First-principles data

ZrN in Fm-3m, under a constant hydrostatic pressure of 4 GPa, in tension along [111], other stresses relaxed, stress and strain counted from the hydrostatic state by r2SCAN → interatomic distance of the most elongated Zr-N neighbor pair at 0% strain in tension 2.282 Å, interatomic distance of the most elongated Zr-N neighbor pair at 1% strain in tension 2.285 Å, interatomic distance of the most elongated Zr-N neighbor pair at 2.5% strain in tension 2.290 Å, interatomic distance of the most elongated Zr-N neighbor pair at 5% strain in tension 2.300 Å, interatomic distance of the most elongated Zr-N neighbor pair at 7.5% strain in tension 2.311 Å, interatomic distance of the most elongated Zr-N neighbor pair at 10% strain in tension 2.324 Å